Al3CuCa2 (P63/mmc) by DFT (r2SCAN) → Cu 3d PDOS per atom integrated over occupied states 9.7, Cu 3d-band center vs. E_F (occupied states) -3.32 eV, Al 3p PDOS per atom integrated over occupied states 2.8, Al 3p-band center vs. E_F (occupied states) -2.65 eV
Ca4SbTe3 (Pm-3m) by r2SCAN+rVV10 → Te 5p PDOS per atom integrated over occupied states 5.3, Te 5p-band center vs. E_F (occupied states) -1.80 eV
Zn4NiY (P-6m2) by DFT (r2SCAN) → Y 4d PDOS per atom integrated over occupied states 2.7, Y 4d-band center vs. E_F (occupied states) -2.18 eV, Ni 3d PDOS per atom integrated over occupied states 9.0, Ni 3d-band center vs. E_F (occupied states) -1.65 eV, Zn 3d PDOS per atom integrated over occupied states 10, Zn 3d-band center vs. E_F (occupied states) -7.54 eV
In3ZrSc6 (P21/m) by DFT (r2SCAN) → Sc 3d PDOS per atom integrated over occupied states 1.8, Sc 3d-band center vs. E_F (occupied states) -1.15 eV, Zr 4d PDOS per atom integrated over occupied states 3.2, Zr 4d-band center vs. E_F (occupied states) -1.01 eV, In 5s PDOS per atom integrated over occupied states 1.2, In 5s-band center vs. E_F (occupied states) -5.83 eV
HfMgAs2 (R-3m) by DFT (r2SCAN) → Hf 5d PDOS per atom integrated over occupied states 2.8, As 4s PDOS per atom integrated over occupied states 1.7, As 4s-band center vs. E_F (occupied states) -11.07 eV, As 4p PDOS per atom integrated over occupied states 4.3, As 4p-band center vs. E_F (occupied states) -2.99 eV
ZnCu2Pd (I-4m2) by DFT (r2SCAN) → Pd 4d PDOS per atom integrated over occupied states 9.5, Pd 4d-band center vs. E_F (occupied states) -3.34 eV, Cu 3d PDOS per atom integrated over occupied states 9.8, Cu 3d-band center vs. E_F (occupied states) -2.92 eV, Zn 3d PDOS per atom integrated over occupied states 10, Zn 3d-band center vs. E_F (occupied states) -7.52 eV
Ga5PtRu4 (P4/mmm) by DFT (r2SCAN) → Ru 4d PDOS per atom integrated over occupied states 7.5, Ru 4d-band center vs. E_F (occupied states) -2.11 eV, Pt 5d PDOS per atom integrated over occupied states 9.0, Pt 5d-band center vs. E_F (occupied states) -3.94 eV, Ga 4s PDOS per atom integrated over occupied states 0.9, Ga 4s-band center vs. E_F (occupied states) -7.68 eV
Ti3GaC (C2/m) by DFT (r2SCAN) → Ti 3d PDOS per atom integrated over occupied states 2.8, Ti 3d-band center vs. E_F (occupied states) -1.76 eV, Ga 4s PDOS per atom integrated over occupied states 1.2, Ga 4s-band center vs. E_F (occupied states) -6.74 eV, Ga 4p PDOS per atom integrated over occupied states 2.5, Ga 4p-band center vs. E_F (occupied states) -2.70 eV
ScCuBaTeS2 (Cmcm) by r2SCAN+rVV10 → Ba 5p PDOS per atom integrated over occupied states 6.0, mean energy of the filled barium 5p states measured from the valence band edge -13.78 eV, Cu 3d PDOS per atom integrated over occupied states 9.7, mean energy of the filled copper 3d states measured from the valence band edge -2.71 eV, Sc 3d PDOS per atom integrated over occupied states 1.7, Te 5s PDOS per atom integrated over occupied states 1.8
Ni8B2As (C2/m) by DFT (r2SCAN) → As 4p PDOS per atom integrated over occupied states 3.8, As 4p-band center vs. E_F (occupied states) -5.41 eV
CuKF4 (P21/c) by DFT (r2SCAN) → K 3p PDOS per atom integrated over occupied states 6.0, mean energy of the filled potassium 3p states measured from the valence band edge -9.79 eV, Cu 3d PDOS per atom integrated over occupied states 8.8, mean energy of the filled copper 3d states measured from the valence band edge -2.37 eV, F 2p PDOS per atom integrated over occupied states 5.6, mean energy of the filled fluorine 2p states measured from the valence band edge -2.38 eV
AgZr2 (Cmcm) by DFT (r2SCAN) → Zr 4d PDOS per atom integrated over occupied states 3.1, Zr 4d-band center vs. E_F (occupied states) -1.45 eV, Ag 4d PDOS per atom integrated over occupied states 9.7, Ag 4d-band center vs. E_F (occupied states) -5.20 eV
W5Ge3 (I4/mcm) by DFT (r2SCAN) → W 5d PDOS per atom integrated over occupied states 5.1, W 5d-band center vs. E_F (occupied states) -3.43 eV, Ge 4s PDOS per atom integrated over occupied states 1.2, Ge 4s-band center vs. E_F (occupied states) -10.81 eV, Ge 4p PDOS per atom integrated over occupied states 2.9, Ge 4p-band center vs. E_F (occupied states) -5.28 eV
EuP5O14 (P21/c) by DFT (r2SCAN) → Eu 5d PDOS per atom integrated over occupied states 1.1, mean energy of the filled europium 5d states measured from the valence band edge -3.68 eV, Eu 4f PDOS per atom integrated over occupied states 6.1, mean energy of the filled europium 4f states measured from the valence band edge -0.86 eV, P 3p PDOS per atom integrated over occupied states 1.1, mean energy of the filled phosphorus 3p states measured from the valence band edge -5.98 eV
ScFeGa3 (Pm-3m) by DFT (r2SCAN) → Sc 3d PDOS per atom integrated over occupied states 2.1, Sc 3d-band center vs. E_F (occupied states) -2.32 eV, Fe 3d PDOS per atom integrated over occupied states 6.9, Fe 3d-band center vs. E_F (occupied states) -2.22 eV, Ga 4s PDOS per atom integrated over occupied states 1.1, Ga 4s-band center vs. E_F (occupied states) -6.91 eV
NbNaN2 (R-3m) by DFT (r2SCAN) → Nb 4d PDOS per atom integrated over occupied states 2.8, mean energy of the filled niobium 4d states measured from the valence band edge -3.76 eV, N 2p PDOS per atom integrated over occupied states 4.2, mean energy of the filled nitrogen 2p states measured from the valence band edge -2.60 eV
C14H14O2S (Pc) by r2SCAN+rVV10 → C 2p PDOS per atom integrated over occupied states 3.0, mean energy of the filled carbon 2p states measured from the valence band edge -4.12 eV, H 1s PDOS per atom integrated over occupied states 0.7, mean energy of the filled hydrogen 1s states measured from the valence band edge -5.10 eV, O 2p PDOS per atom integrated over occupied states 4.8, mean energy of the filled oxygen 2p states measured from the valence band edge -2.94 eV
NbFe2Te3 (P21/m) by r2SCAN+rVV10 → Te 5p PDOS per atom integrated over occupied states 4.3, Te 5p-band center vs. E_F (occupied states) -3.33 eV
C13H15CuN3O5 (Pc) by r2SCAN+rVV10 → C 2p PDOS per atom integrated over occupied states 2.6, mean energy of the filled carbon 2p states measured from the valence band edge -5.67 eV, O 2p PDOS per atom integrated over occupied states 4.8, mean energy of the filled oxygen 2p states measured from the valence band edge -3.71 eV
Sn5AgSr2 (I4mm) by DFT (r2SCAN) → Ag 4d PDOS per atom integrated over occupied states 9.8, Ag 4d-band center vs. E_F (occupied states) -5.05 eV, Sn 5s PDOS per atom integrated over occupied states 1.7, Sn 5s-band center vs. E_F (occupied states) -6.91 eV, Sn 5p PDOS per atom integrated over occupied states 2.9, Sn 5p-band center vs. E_F (occupied states) -2.52 eV
Cs2Hg3CdF12 (R-3m) by DFT (r2SCAN) → Cs 5p PDOS per atom integrated over occupied states 6.0, Cs 5p-band center vs. E_F (occupied states) -6.05 eV, Hg 5d PDOS per atom integrated over occupied states 9.7, Hg 5d-band center vs. E_F (occupied states) -4.68 eV, Cd 4d PDOS per atom integrated over occupied states 9.9, Cd 4d-band center vs. E_F (occupied states) -5.68 eV
SnNi5Sc6 (Cmmm) by DFT (r2SCAN) → Sn 5p PDOS per atom integrated over occupied states 3.4, Sn 5p-band center vs. E_F (occupied states) -3.03 eV
InGeSe3 (P-31m) by r2SCAN+rVV10 → Se 4p PDOS per atom integrated over occupied states 4.4, mean energy of the filled selenium 4p states measured from the valence band edge -2.29 eV
In2Au2Y3 (Cmmm) by DFT (r2SCAN) → In 5p PDOS per atom integrated over occupied states 2.3, In 5p-band center vs. E_F (occupied states) -2.08 eV